formula	system	method	remark	(+5/+4) charge transition level above the VBM of amorphous ZrO$_{2}$ [eV]	(+4/+3) charge transition level above the VBM of amorphous ZrO$_{2}$ [eV]
N-decorated O vacancy near the interface of amorphous ZrO$_{2}$ on amorphous Al$_{2}$O$_{3}$	at a depth of 0.1 Å in amorphous Al$_{2}$O$_{3}$ from interface 1	HISS	one site in one model; a metastable level in HSE06; the defect moves or rebonds away from this site; includes a wider rearrangement of the stack; an unsure charge correction; its depth differs with its charge; the same calculation in HSE06 missed its lab check	2.61	2.65